Compound; Space group; System; Theory; Remark; Result
W; Im-3m; Si migration by the vacancy mechanism, on W's site, paired with a vacancy of W; PBEsol on r2SCAN geometries; not checked against measurements; "barrier to long-range 3D migration 1.85 eV; energy of the highest solute–vacancy exchange transition state above the lowest-energy solute–vacancy pair 0.28 eV; solute–vacancy binding enthalpy at 0 K (positive when the pair is bound) 0.28 eV"
the Si adatom on Si-terminated C40 TaSi2(10-10); -; top atoms shifted to the lowest form found in the cut's own cell; RPBE; "the same calculation in r2SCAN missed its lab check on pure metals' adatoms; its lowest form is Si vacancy plus 2 × Si adatom; a lower path may exist; this form of the face wouldn't be stable in equilibrium"; "migration energy barrier in the [010] direction 1.23 eV; Em along [010] (from the lowest metastable state on the path) 0.72 eV; diffusion barrier Em perpendicular to [010] 1.27 eV; saddle-point energy for migration across [010] relative to the path's lowest metastable state 0.76 eV"
vanadium aluminium carbide; No. 194; vacancy-mediated Ru diffusion, substitutional on the Al site, paired with V_Al; HSE06 on r2SCAN geometries; "not checked against measurements; a hybrid on so coarse a k-mesh is unreliable in a metal; activation energies built on it missed their lab check"; "migration energy in the (001) plane 1.24 eV; energy of the highest solute–vacancy exchange transition state above the lowest-energy solute–vacancy pair 1.24 eV"
diffusion of the Si self-interstitial along the coincidence interface of Si-terminated CoSi2(111) with Ti(0001); -; matched at 7:12 surface cells, rotated by 10.9°, Ti strained by -2.2% and -2.2%; RPBE; "the same calculation in r2SCAN missed its lab check; an idealized interface; may depend on the cell's width; metastable, as the host can rebuild around the defect; the defect probably lies lower away from the interface; not relaxed in its magnetic state; the interface was relaxed in a higher electronic state"; "energy barrier to migration along [1̄01] 1.26 eV; energy barrier to migration along [12̄1] 1.26 eV"
silicon adatom on the Ca termination of CrB-type CaSi(010); -; bulk-truncated surface, most stable termination; RPBE; the same calculation in r2SCAN missed its lab check on pure metals' adatoms; "migration energy barrier in the [001] direction 1.16 eV; diffusion activation energy parallel to [001], including the defect formation energy, for the stoichiometric crystal at 300 °C 1.58 eV; diffusion barrier Em perpendicular to [001] 1.36 eV; diffusion activation energy Q = E_f + Em across [001], stoichiometric crystal at 300 °C 1.79 eV"
the Al adatom on Al-terminated P21/m AuAl(001); -; ideal cut, lowest-energy termination, cell with β = 92°; r²SCAN; "this method missed its lab check on pure metals' adatoms; its lowest form is Al on Au's site plus Au adatom; may include the magnetism of the slab's underside; this ideal face wouldn't be stable in equilibrium"; "migration energy barrier in the [010] direction 0.31 eV; energy difference ΔE (saddle point minus unreconstructed defect) for the [010] migration path 0.30 eV; diffusion barrier Em perpendicular to [010] 0.64 eV; relative saddle energy (path ⊥ [010], unreconstructed defect taken as zero) 0.63 eV"
dihafnium silicide; No. 140; missing Hf atom; RPBE; the same calculation in r2SCAN missed its lab check on diffusion in compounds; "basal-plane migration energy 1.72 eV; activation energy for diffusion in the basal plane (formation + migration), stoichiometric crystal at 300 °C 5.35 eV; activation energy for migration along [001] 1.72 eV; c-axis diffusion activation energy Q, E_f + Em, stoichiometric composition at 300 °C 5.35 eV"
AlCTi₂; No. 194; vacancy-mediated Co diffusion, substitutional on the Al site, paired with V_Al; optB86b-vdW on r2SCAN geometries; "not checked against measurements; a lower path may be missing; activation energies built on it missed their lab check"; "migration energy in the (001) plane 0.85 eV; energy of the highest solute–vacancy exchange transition state above the lowest-energy solute–vacancy pair 0.35 eV"
tantalum heminitride; No. 162; vacancy-mediated Mn diffusion, substitutional on the Ta site, paired with V_Ta; PBEsol on r2SCAN geometries; "not checked against measurements; activation energies built on it missed their lab check"; "migration energy in the (001) plane 3.06 eV; Em (3D), upper bound 3.57 eV; energy of the highest solute–vacancy exchange transition state above the lowest-energy solute–vacancy pair 2.18 eV"
molybdenum monocarbide; No. 187; Cu hopping between interstitial positions; HSE06 on r2SCAN geometries; "not checked against measurements; a hybrid on so coarse a k-mesh is unreliable in a metal"; migration energy in the (001) plane 2.83 eV
the Ti vacancy on Al/Ti-terminated L10 TiAl(101); -; ideal cut; GGA-PBEsol; "the same calculation in r2SCAN missed its lab check on pure metals' adatoms; may include the magnetism of the slab's underside; uses lower magnetic states in which it wasn't relaxed"; "migration energy barrier in the [010] direction 0.95 eV; diffusion activation energy parallel to [010], including the defect formation energy, for the stoichiometric crystal at 300 °C 1.80 eV"
4H-carborundum; -; H hopping between interstitial positions, path: the lowest for long-range travel within one plane, charge +1; r²SCAN; not checked against measurements; migration energy 0.56 eV
rock-salt titanium(III) nitride; -; N-vacancy-assisted migration of N-site As, path: the lowest for long-range travel; r²SCAN; not checked against measurements; migration energy 3.55 eV
NbC; Fm-3m; Mo migration by the vacancy mechanism, on Nb's site, paired with a vacancy of Nb; r²SCAN; "not checked against measurements; activation energies built on it missed their lab check"; "barrier to long-range 3D migration 4.52 eV; energy of the highest solute–vacancy exchange transition state above the lowest-energy solute–vacancy pair 4.32 eV"
monoclinic hafnium dioxide; No. 14; C hopping between interstitial positions, path: the lowest for long-range travel along one line, charge +4; HSE; not checked against measurements; migration energy 0.78 eV
diffusion of the Si vacancy along the coincidence interface of Si-terminated CoSi2(111) with two sheets of graphene; -; surface cell ratio 3:7, relative rotation 10.9°, residual graphene strain 0.1% / 0.1%; RPBE+D4; "the same calculation in r2SCAN missed its lab check; an idealized interface; its dispersion energy is unsure"; "energy barrier to migration along [1̄01] 1.41 eV; energy barrier to migration along [12̄1] 1.41 eV; migration barrier along the easiest direction, referenced to bulk -0.45 eV; migration barrier in the easiest direction minus the bulk's, plus the segregation energy -1.56 eV"
metallic rhodium; No. 225; Rh vacancy hopping, native-atom diffusion, not impurity diffusion; optB86b-vdW on r2SCAN geometries; not checked against measurements; barrier to long-range 3D migration 1.90 eV
diffusion of the Al vacancy along the (211) twin boundary in θ-CuAl2; -; -; GGA-PBEsol; not checked against measurements; "energy barrier to migration along [011̄] 0.70 eV; in-plane diffusion barrier normal to [011̄] 0.70 eV; migration barrier along the easiest direction, referenced to bulk 0.18 eV; migration barrier in the easiest direction minus the bulk's, plus the segregation energy -0.46 eV"
Al2Ti; Cmmm; Al on Ti's site paired with one Ti vacancy, with the a axis shorter than b; RPBE; "the same calculation in r2SCAN missed its lab check on diffusion in compounds; uses lower magnetic states in which it wasn't relaxed"; "activation energy for migration along [100] 2.13 eV; diffusion activation energy Q along the a axis, defect formation plus migration, stoichiometric composition at 300 °C 4.31 eV; activation energy for migration along [001] 2.72 eV; c-axis diffusion activation energy Q, E_f + Em, stoichiometric composition at 300 °C 4.90 eV; migration barrier along the c axis relative to the lowest metastable state on the path 2.54 eV"
divanadium nitride; No. 162; vacancy-mediated Ru diffusion, on the V sublattice, in a pair with one V vacancy; RPBE on r2SCAN geometries; "not checked against measurements; a lower path may be missing; activation energies built on it missed their lab check"; "migration energy in the (001) plane 2.54 eV; Em (3D), upper bound 3.27 eV; energy of the highest solute–vacancy exchange transition state above the lowest-energy solute–vacancy pair 2.52 eV"
scandium trialuminide; No. 221; vacancy-mediated Co diffusion, substitutional on the Al site, paired with V_Al; r²SCAN; "not checked against measurements; activation energies built on it missed their lab check"; "barrier to long-range 3D migration 1.39 eV; energy of the highest solute–vacancy exchange transition state above the lowest-energy solute–vacancy pair 1.39 eV"
diffusion of the Al vacancy in bulk NiAl; -; -; GGA-PBEsol; the same calculation in r2SCAN missed its lab check; Em 1.91 eV
diffusion of the Co self-interstitial in bulk CoAl; -; -; RPBE; "the same calculation in r2SCAN missed its lab check; not relaxed in its magnetic state"; Em 0.43 eV
iridium; No. 225; vacancy-mediated Na diffusion, substitutional on the Ir site, paired with V_Ir; r²SCAN; not checked against measurements; "barrier to long-range 3D migration 2.47 eV; energy of the highest solute–vacancy exchange transition state above the lowest-energy solute–vacancy pair 0.61 eV; solute–vacancy binding enthalpy at 0 K (positive when the pair is bound) 0.02 eV"
Al₃Ni; No. 62; native Ni interstitial; GGA-PBEsol; the same calculation in r2SCAN missed its lab check on diffusion in compounds; "activation energy for migration along [100] 1.34 eV; diffusion activation energy Q along the a axis, defect formation plus migration, stoichiometric composition at 300 °C 2.50 eV; migration energy along the b axis 0.78 eV; activation energy Q for diffusion ∥ b, defect formation energy plus migration barrier, stoichiometric compound at 300 °C 1.94 eV; activation energy for migration along [001] 1.34 eV; c-axis diffusion activation energy Q, E_f + Em, stoichiometric composition at 300 °C 2.50 eV"
germanium-I; -; Hf hopping between interstitial positions, path: the lowest for long-range travel, charge +2; GGA-PBEsol; -; migration energy 1.52 eV
HfN; Fm-3m; Ag migration by the interstitial mechanism; r²SCAN; not checked against measurements; "barrier to long-range 3D migration 1.94 eV; solution energy at the highest saddle point, relative to bulk Ag 12.87 eV; energy cost of the true interstitial over the most stable form, where it replaces a host atom on its site 1.46 eV; migration barrier for purely interstitial diffusion, without occupying a host lattice site 0.48 eV"
Y vacancy on Al/Y-terminated C15 Al2Y(110); -; bulk-truncated surface, most stable termination; GGA-PBEsol; "the same calculation in r2SCAN missed its lab check on pure metals' adatoms; this ideal face wouldn't be stable in equilibrium"; "migration energy barrier in the [1̄10] direction 0.77 eV; diffusion activation energy parallel to [1̄10], including the defect formation energy, for the stoichiometric crystal at 300 °C 1.29 eV"
dimolybdenum nitride; No. 141; Ag hopping between interstitial positions; optB86b-vdW on r2SCAN geometries; "not checked against measurements; the host's order may not be its lowest; the perfect host can distort, which makes this less sure; a lower, rearranged form of the interstitial may be missing"; "barrier to long-range 3D migration 2.25 eV; solution energy at the highest saddle point, relative to bulk Ag 7.72 eV"
titanium; No. 194; vacancy-mediated Mo diffusion, substitutional on the Ti site, paired with V_Ti; RPBE on r2SCAN geometries; "not checked against measurements; a lower path may be missing"; "barrier to long-range 3D migration 0.39 eV; energy of the highest solute–vacancy exchange transition state above the lowest-energy solute–vacancy pair 0.39 eV"
diffusion of the Mo vacancy along the coincidence interface of tetragonal MoSi2(110) with Ta-terminated WC-type TaN(0001); -; domain-matched at 4:9 surface unit cells, 0.1° twist, TaN carrying strains of 2.8% and 2.5%; r²SCAN; "this method missed its lab check; an idealized interface"; "energy barrier to migration along [1̄11] 3.87 eV; in-plane diffusion barrier normal to [1̄11] 3.87 eV; migration barrier along the easiest direction, referenced to bulk -2.04 eV; migration barrier in the easiest direction minus the bulk's, plus the segregation energy -4.43 eV"
zirconium boride; No. 191; vacancy-mediated Co diffusion, substitutional on the Zr site, paired with V_Zr; RPBE on r2SCAN geometries; "not checked against measurements; an upper bound; a lower path may be missing; activation energies built on it missed their lab check"; "migration energy in the (001) plane 4.24 eV; energy of the highest solute–vacancy exchange transition state above the lowest-energy solute–vacancy pair 1.39 eV"